crystal	system	functional	shortest Ru-Ru bond length at the adsorbate/surface interface [Å]	minimum bond length from adsorbed-species carbon to surface ruthenium [Å]	minimum bond length from adsorbed-species oxygen to surface ruthenium [Å]	longest intra-adsorbate Ru-C bond length [Å]	r$_{max}$(C–C), adsorbate-internal bonds [Å]	longest intra-adsorbate C-O bond length [Å]
Ru(cyclo[CH2CHCHCHCHCH])(CO)3 adsorbed on Ru(0001) precovered with 7.5 CO per nm²	1.59 nm² cell	rev-vdW-DF2	2.70	2.02	2.21	2.37	1.51	1.25